According to transition-state theory on r²SCAN+rVV10, the reaction MoO2Cl2 → MoO2Cl* + Cl* at a full inhibitor layer of aniline (bound by aniline → C6H6N* + ½ H2; 2.7 per nm²), less one molecule per cell, on clean tungsten (110) surface (in-plane cell area 1.48 nm², pressure of the gas 10 Pa) (remark: not checked against measurements; the product can fall back, so it assumes a further step that takes 1 s; with estimated vibrations) has a log10 of the net rate per site in s⁻¹ at 250 °C, ignoring competing reactions of -2.7, a log10 of the net rate per site in s⁻¹ at 400 °C, ignoring competing reactions of -2.1 and a log10 of the net rate per site in s⁻¹ at 550 °C, ignoring competing reactions of -1.7. According to transition-state theory on HSE06-D3(BJ)//r²SCAN+rVV10, the reaction O-[C6H15Si]* + Ru(EtCp)2 → O-Ru(EtCp)* + [C6H15Si]EtCp (Ru(EtCp)2 = bis(ethylcyclopentadienyl)ruthenium) at a full inhibitor layer of (tert-butyl)(dimethylamino)dimethylsilane (bound by SiMe2(tBu)(NMe2) + H* → SiC6H15* + C2H7N; 2.1 per nm²), less one molecule per cell, on amorphous SiO2 film surface with an areal OH density of 4.1/nm² (in-plane cell area 1.45 nm², pressure of the gas 10 Pa) (remark: not checked against measurements; from a constrained structure, not a true saddle; one patch of a glass that a learned potential made; the final products' energy is unknown; the slab has a lower form; with estimated vibrations) has a log10 of the net rate per site in s⁻¹ at 150 °C, ignoring competing reactions of -57.0, a log10 of the net rate per site in s⁻¹ at 250 °C, ignoring competing reactions of -46.8 and a log10 of the net rate per site in s⁻¹ at 350 °C, ignoring competing reactions of -39.8. At the transition-state theory on r²SCAN+rVV10 level, the reaction [C6H5N]H* + Ru(EtCp)2 → [C6H5N]Ru(EtCp)* + EtCpH (Ru(EtCp)2 = bis(ethylcyclopentadienyl)ruthenium) at a full inhibitor layer of aniline (bound by aniline → C6H6N* + ½ H2; 3.3 per nm²) on clean ruthenium (10-10) surface (in-plane cell area 0.92 nm², pressure of the gas 10 Pa) (remark: not checked against measurements; a spectator ligand has slipped on or left its metal; an unconfirmed saddle; crowded by its periodic images; r2SCAN+rVV10's magnetism here may be an artefact; the separated products may be too high; with estimated vibrations) shows a log10 of the net rate per site in s⁻¹ at 150 °C, ignoring competing reactions of -26.7, a log10 of the net rate per site in s⁻¹ at 250 °C, ignoring competing reactions of -21.8 and a log10 of the net rate per site in s⁻¹ at 350 °C, ignoring competing reactions of -18.4. At the transition-state theory on rev-vdW-DF2//r²SCAN+rVV10 level, the reaction EtOH → OEt* + H* (by O-H scission, with the H going to the surface's N; EtOH = ethanol) on bare TaN(100) (cubic, distorted) (in-plane cell area 1.54 nm², pressure of the gas 10 Pa) (remark: this method missed its lab check on sticking probabilities; a structure isn't fully relaxed; its electronic state is in doubt; the ideal slab's distortion is peculiar to this cell; the product can fall back, so it assumes a further step that takes 1 s) shows a log10 of the net rate per site in s⁻¹ at 150 °C, ignoring competing reactions of 4.5, a log10 of the net rate per site in s⁻¹ at 250 °C, ignoring competing reactions of 2.2, a log10 of the net rate per site in s⁻¹ at 350 °C, ignoring competing reactions of -0.3 and a log10 of the net rate per site in s⁻¹ at 450 °C, ignoring competing reactions of -2.0. At the transition-state theory on rev-vdW-DF2//r²SCAN+rVV10 level, the reaction Hf(NMe2)4 → C8H23HfN4* + H* (by C-H scission; Hf(NMe2)4 = tetrakis(dimethylamido)hafnium) at a full inhibitor layer of 1,3-diisopropylimidazol-2-ylidene (bound by IiPr → IiPr*; 1.3 per nm²), less one molecule per cell, on clean copper (111) surface (in-plane cell area 1.48 nm², pressure of the gas 10 Pa) (remark: not checked against measurements; an unconfirmed saddle; assumes that the H is carried off; no path to this product was searched; with estimated vibrations) shows a log10 of the net rate per site in s⁻¹ at 150 °C, ignoring competing reactions of -2.5, a log10 of the net rate per site in s⁻¹ at 250 °C, ignoring competing reactions of -3.1 and a log10 of the net rate per site in s⁻¹ at 350 °C, ignoring competing reactions of -3.4. At the transition-state theory on r²SCAN+rVV10 level, the reaction O-H* + Hf(NO3)4 → O-Hf(NO3)3* + HNO3 at a full inhibitor layer of bis(dimethylamino)dimethylsilane (bound by SiMe2(NMe2)2 + H* → SiC4H12N* + C2H7N; 1.7 per nm²), less one molecule per cell, on amorphous HfO2 with 6.7 OH per nm² (1.19 nm² cell, gas at 10 Pa) (remark: not checked against measurements; from a constrained structure, not a true saddle; one patch of a glass that a learned potential made; other bonds change too; with estimated vibrations) shows a log10 of the net rate per site in s⁻¹ at 150 °C, ignoring competing reactions of 4.1, a log10 of the net rate per site in s⁻¹ at 250 °C, ignoring competing reactions of 4.0 and a log10 of the net rate per site in s⁻¹ at 350 °C, ignoring competing reactions of 4.0. According to transition-state theory on r²SCAN+rVV10, the reaction C4H9S* + H* → BuSH at a full inhibitor layer of butanethiol (bound by BuSH + OH* → C4H9S* + H2O; 5.8 per nm²) on hydroxyl-covered hexagonal La2O3(0001) (OH coverage 10.0 nm⁻²) (surface cell area 1.20 nm²) (remark: this method missed its lab check on layers' densities and losses; the loss may only thin the layer; the slab has a lower form; the surface has many forms, and lower ones may exist) has a log10 of the net rate per site in s⁻¹ at 150 °C, ignoring competing reactions of 1.7, a log10 of the net rate per site in s⁻¹ at 250 °C, ignoring competing reactions of 4.9, a log10 of the net rate per site in s⁻¹ at 350 °C, ignoring competing reactions of 6.9 and a log10 of the net rate per site in s⁻¹ at 450 °C, ignoring competing reactions of 8.0. At the transition-state theory on rev-vdW-DF2//r²SCAN+rVV10 level, the reaction HfCp2Me2 → Hf(C5H5)2Me* + Me* (HfCp2Me2 = bis(cyclopentadienyl)dimethylhafnium) on native oxide of Co metal (wurtzite CoO(0001) model, 5.7 bridging OH groups per nm²) (in-plane cell area 1.40 nm², pressure of the gas 10 Pa) (remark: this method missed its lab check on sticking probabilities; a lower path may exist; the product can fall back, so it assumes a further step that takes 1 s; this method nearly closes the oxide's gap) shows a log10 of the net rate per site in s⁻¹ at 150 °C, ignoring competing reactions of 0.4, a log10 of the net rate per site in s⁻¹ at 250 °C, ignoring competing reactions of -1.0, a log10 of the net rate per site in s⁻¹ at 350 °C, ignoring competing reactions of -3.1 and a log10 of the net rate per site in s⁻¹ at 450 °C, ignoring competing reactions of -4.7. At the transition-state theory on r²SCAN+rVV10 level, the reaction MoCl5 → MoCl4* + Cl* on pristine tetragonal W2N(001) adopting the β-Mo2N structure (in-plane cell area 1.46 nm², pressure of the gas 10 Pa) (remark: this method missed its lab check on sticking probabilities; its electronic state is in doubt; no saddle was found; the product can fall back, so it assumes a further step that takes 1 s; the slab has a lower form) shows a log10 of the net rate per site in s⁻¹ at 150 °C, ignoring competing reactions of -1.6, a log10 of the net rate per site in s⁻¹ at 250 °C, ignoring competing reactions of -1.2, a log10 of the net rate per site in s⁻¹ at 350 °C, ignoring competing reactions of -0.9 and a log10 of the net rate per site in s⁻¹ at 450 °C, ignoring competing reactions of -0.6. At the transition-state theory on rev-vdW-DF2//r²SCAN+rVV10 level, the reaction [C4H9S]* + Si(NCO)4 → NCO* + [C4H9S]Si(NCO)3 at a full inhibitor layer of butanethiol (bound by BuSH → C4H9S* + ½ H2; 5.9 per nm²), less one molecule per cell, on clean molybdenum (110) surface (in-plane cell area 1.54 nm², pressure of the gas 10 Pa) (remark: not checked against measurements; from a constrained structure, not a true saddle; the separated products may be too high; the top may be a constrained point on the way into the layer; with estimated vibrations) shows a log10 of the net rate per site in s⁻¹ at 150 °C, ignoring competing reactions of -18.4, a log10 of the net rate per site in s⁻¹ at 250 °C, ignoring competing reactions of -16.1 and a log10 of the net rate per site in s⁻¹ at 350 °C, ignoring competing reactions of -14.5. At the transition-state theory on r²SCAN+rVV10 level, the reaction LaCp3 → C15H14La* + H* (by C-H scission, on the surface's metal atoms; LaCp3 = tris(cyclopentadienyl)lanthanum) at a full inhibitor layer of aniline (bound by aniline → C6H6N* + ½ H2; 4.5 per nm²), less one molecule per cell, on clean TiN(100) (in-plane cell area 1.78 nm², pressure of the gas 10 Pa) (remark: not checked against measurements; assumes that the H is carried off; other bonds change too; with estimated vibrations) shows a log10 of the net rate per site in s⁻¹ at 150 °C, ignoring competing reactions of -0.7, a log10 of the net rate per site in s⁻¹ at 250 °C, ignoring competing reactions of -0.8 and a log10 of the net rate per site in s⁻¹ at 350 °C, ignoring competing reactions of -0.8. At the transition-state theory on r²SCAN+rVV10 level, the reaction Ru(tmm)(CO)3 → Ru(tmm)(CO)2* + CO (Ru(tmm)(CO)3 = tricarbonyl(trimethylenemethane)ruthenium) at a full inhibitor layer of aniline (bound by aniline → C6H6N* + H*; 2.7 per nm²) on adsorbate-free amorphous Al2O3 (in-plane cell area 1.11 nm², pressure of the gas 10 Pa) (remark: not checked against measurements; an unconfirmed saddle; one patch of a glass that a learned potential made; with estimated vibrations) shows a log10 of the net rate per site in s⁻¹ at 150 °C, ignoring competing reactions of -20.6, a log10 of the net rate per site in s⁻¹ at 250 °C, ignoring competing reactions of -16.6 and a log10 of the net rate per site in s⁻¹ at 350 °C, ignoring competing reactions of -13.8. According to transition-state theory on optB88-vdW//r²SCAN+rVV10, the reaction O-H* + Ru(EtCp)2 → O-Ru(EtCp)* + EtCpH (Ru(EtCp)2 = bis(ethylcyclopentadienyl)ruthenium) on GaN(0001) with a mixed 3:1 OH:H2O termination, one group on every top Ga atom (in-plane cell area 1.05 nm², pressure of the gas 10 Pa) (remark: r2SCAN+rVV10 missed its lab check on sticking probabilities; a lower path may exist; the polar slab has an unscreened field; the slab has a lower form) has a log10 of the net rate per site in s⁻¹ at 150 °C, ignoring competing reactions of -17.9, a log10 of the net rate per site in s⁻¹ at 250 °C, ignoring competing reactions of -14.8, a log10 of the net rate per site in s⁻¹ at 350 °C, ignoring competing reactions of -12.6 and a log10 of the net rate per site in s⁻¹ at 450 °C, ignoring competing reactions of -11.0. According to transition-state theory on optB88-vdW//r²SCAN+rVV10, the reaction Ru(chd)(CO)2* + H2 → Ru(chd)(CO)2(H2) (which leaves the surface) on non-crystalline Ta2O5 (OH coverage 4.7 nm⁻²) carrying the Ru(chd)(CO)2* fragment of Ru(chd)(CO)3 → Ru(chd)(CO)2* + CO (in-plane cell area 1.27 nm², pressure of the gas 10 Pa) (remark: not checked against measurements; one patch of a glass that a learned potential made; the precursor's own reaction is doubtful; the saddle may be that of another motion; the slab has a lower form) has a log10 of the net rate per site in s⁻¹ at 150 °C, ignoring competing reactions of -3.1, a log10 of the net rate per site in s⁻¹ at 250 °C, ignoring competing reactions of -1.0, a log10 of the net rate per site in s⁻¹ at 350 °C, ignoring competing reactions of 0.2 and a log10 of the net rate per site in s⁻¹ at 450 °C, ignoring competing reactions of 1.0. At the transition-state theory on optB88-vdW//r²SCAN+rVV10 level, the reaction Ru(tmm)(CO)3 → Ru(tmm)(CO)2* + CO* (Ru(tmm)(CO)3 = tricarbonyl(trimethylenemethane)ruthenium) at a full inhibitor layer of butanal (bound by butanal → C4H7O* + ½ H2; 6.1 per nm²), less one molecule per cell, on clean cobalt (0001) surface (in-plane cell area 1.47 nm², pressure of the gas 10 Pa) (remark: not checked against measurements; a spectator ligand has slipped on or left its metal; from a constrained structure, not a true saddle; the inhibitors move aside, over an unknown barrier; the product can fall back, so it assumes a further step that takes 1 s; the reference layer relaxed to a lower form; the top may be a constrained point on the way into the layer; with estimated vibrations) shows a log10 of the net rate per site in s⁻¹ at 150 °C, ignoring competing reactions of -28.6, a log10 of the net rate per site in s⁻¹ at 250 °C, ignoring competing reactions of -23.5 and a log10 of the net rate per site in s⁻¹ at 350 °C, ignoring competing reactions of -20.0. According to transition-state theory on optB88-vdW//r²SCAN+rVV10, the reaction MoO2Cl2 → MoO2Cl* + Cl* at a full inhibitor layer of (dimethylamino)trimethylsilane (bound by SiMe3(NMe2) → SiC5H14N* + ½ H2; 2.0 per nm²) on clean rhodium (111) surface (in-plane cell area 0.99 nm², pressure of the gas 10 Pa) (remark: not checked against measurements; its electronic state is in doubt; r2SCAN+rVV10's magnetism here may be an artefact; the product can fall back, so it assumes a further step that takes 1 s; with estimated vibrations) has a log10 of the net rate per site in s⁻¹ at 250 °C, ignoring competing reactions of 3.4, a log10 of the net rate per site in s⁻¹ at 400 °C, ignoring competing reactions of 2.9 and a log10 of the net rate per site in s⁻¹ at 550 °C, ignoring competing reactions of 0.1. According to transition-state theory on optB88-vdW//r²SCAN+rVV10, the reaction Mo(CO)2(NO)* + H2 → MoH(CO)2(NO)* + H* (with that H on an atom that held the fragment) on hydroxylated monoclinic ZrO2(-111), with 4.5 bridging OH per nm², carrying the product of O-H* + Mo(MeCp)(CO)2(NO) → O-Mo(CO)2(NO)* + MeCpH (in-plane cell area 1.33 nm², pressure of the gas 10 Pa) (remark: not checked against measurements; the product can fall back, so it assumes a further step that takes 1 s; the reference surface relaxed to a lower form) has a log10 of the net rate per site in s⁻¹ at 150 °C, ignoring competing reactions of -4.5, a log10 of the net rate per site in s⁻¹ at 250 °C, ignoring competing reactions of -5.0, a log10 of the net rate per site in s⁻¹ at 350 °C, ignoring competing reactions of -5.8 and a log10 of the net rate per site in s⁻¹ at 450 °C, ignoring competing reactions of -6.5. At the transition-state theory on rev-vdW-DF2//r²SCAN+rVV10 level, the reaction C3H9Si* + H2O → C3H10OSi + H* at a full inhibitor layer of (dimethylamino)trimethylsilane (bound by SiMe3(NMe2) + H* → SiC3H9* + C2H7N; 2.5 per nm²) on model Ru native oxide: disordered RuO2 overlayer on Ru(0001), 3.8 OH per nm² (in-plane cell area 1.57 nm², pressure of the gas 10 Pa) (remark: r2SCAN+rVV10 missed its lab check on layers' densities and losses; a higher saddle may lie on the way; a lower path may exist; its electronic state is in doubt; one patch of a glass that a learned potential made; the loss may only thin the layer; with estimated vibrations) shows a log10 of the net rate per site in s⁻¹ at 150 °C, ignoring competing reactions of -13.5, a log10 of the net rate per site in s⁻¹ at 250 °C, ignoring competing reactions of -10.9, a log10 of the net rate per site in s⁻¹ at 350 °C, ignoring competing reactions of -9.1 and a log10 of the net rate per site in s⁻¹ at 450 °C, ignoring competing reactions of -7.8. At the transition-state theory on r²SCAN+rVV10 level, the reaction Si-H* + MoCl5 → Si-Cl* + MoHCl4 at a full inhibitor layer of butanethiol (bound by BuSH + NH2* → C4H9S* + NH3; 3.4 per nm²), less one molecule per cell, on Si(100)-2×1 fully covered by H–Si–Si–NH2 dimers with the same orientation along the row (in-plane cell area 1.18 nm², pressure of the gas 10 Pa) (remark: not checked against measurements; an electron may have moved between the precursor and the surface; with estimated vibrations) shows a log10 of the net rate per site in s⁻¹ at 250 °C, ignoring competing reactions of 0.9, a log10 of the net rate per site in s⁻¹ at 400 °C, ignoring competing reactions of 0.6 and a log10 of the net rate per site in s⁻¹ at 550 °C, ignoring competing reactions of 0.4. According to transition-state theory on optB88-vdW//r²SCAN+rVV10, the reaction Cl* + PH2(tBu) → H* + PH(tBu)Cl (PH2(tBu) = (tert-butyl)phosphine) on Si0.5Ge0.5(100)-(2×1), with one Cl on each dimer atom (1.22 nm² cell, gas at 10 Pa) (remark: r2SCAN+rVV10 missed its lab check on sticking probabilities; a lower path may exist; a lower, reacted state exists; one random arrangement of the alloy; with estimated vibrations) has a log10 of the net rate per site in s⁻¹ at 150 °C, ignoring competing reactions of -19.1, a log10 of the net rate per site in s⁻¹ at 250 °C, ignoring competing reactions of -15.4, a log10 of the net rate per site in s⁻¹ at 350 °C, ignoring competing reactions of -12.9 and a log10 of the net rate per site in s⁻¹ at 450 °C, ignoring competing reactions of -11.1. At the transition-state theory on ωB97M-V//r²SCAN+rVV10 level, the reaction C5H13O2Si* + H2O → C5H14O3Si + H* at a full inhibitor layer of trimethoxy(propyl)silane (bound by Si(nPr)(OMe)3 + H* → SiC5H13O2* + CH4O; 2.0 per nm²) on OH-terminated a-WO3 (4.1 OH/nm²) as a model for tungsten native oxide (in-plane cell area 1.46 nm², pressure of the gas 10 Pa) (remark: r2SCAN+rVV10 missed its lab check on layers' densities and losses; one patch of a glass that a learned potential made) shows a log10 of the net rate per site in s⁻¹ at 150 °C, ignoring competing reactions of -8.3, a log10 of the net rate per site in s⁻¹ at 250 °C, ignoring competing reactions of -6.7, a log10 of the net rate per site in s⁻¹ at 350 °C, ignoring competing reactions of -5.6 and a log10 of the net rate per site in s⁻¹ at 450 °C, ignoring competing reactions of -4.7. At the transition-state theory on HSE06-D3(BJ)//r²SCAN+rVV10 level, the reaction Ru(EtCp)* + H2 → RuH* + EtCpH on amorphous MoO3 with 4.1 OH per nm² (a model of molybdenum's native oxide), carrying the product of O-H* + Ru(EtCp)(NC4H4) → O-Ru(EtCp)* + pyrrole (1.46 nm² cell, gas at 10 Pa) (remark: not checked against measurements; from a constrained structure, not a true saddle; its electronic state is in doubt; one patch of a glass that a learned potential made; the precursor's own reaction is doubtful; with estimated vibrations) shows a log10 of the net rate per site in s⁻¹ at 150 °C, ignoring competing reactions of -23.0, a log10 of the net rate per site in s⁻¹ at 250 °C, ignoring competing reactions of -17.0, a log10 of the net rate per site in s⁻¹ at 350 °C, ignoring competing reactions of -13.0 and a log10 of the net rate per site in s⁻¹ at 450 °C, ignoring competing reactions of -10.1. According to transition-state theory on optB88-vdW//r²SCAN+rVV10, the reaction Hf(NMe2)4 → Hf(NMe2)3* + NMe2* (Hf(NMe2)4 = tetrakis(dimethylamido)hafnium) at a full inhibitor layer of (dimethylamino)trimethylsilane (bound by SiMe3(NMe2) + H* → SiC3H9* + C2H7N; 2.8 per nm²) on hydroxylated wurtzite ZnO(0001) (5.6 bridging OH/nm²) (in-plane cell area 1.44 nm², pressure of the gas 10 Pa) (remark: not checked against measurements; an unconfirmed saddle; in the adsorbed product the ligand only bridges to the surface; the polar slab has an unscreened field; the product can fall back, so it assumes a further step that takes 1 s; with estimated vibrations) has a log10 of the net rate per site in s⁻¹ at 150 °C, ignoring competing reactions of -31.8, a log10 of the net rate per site in s⁻¹ at 250 °C, ignoring competing reactions of -29.6 and a log10 of the net rate per site in s⁻¹ at 350 °C, ignoring competing reactions of -28.2.